Calculated properties

1. LaTaN₂O (space group #46): GGA-PBEsol electron effective mass 0.38 electron masses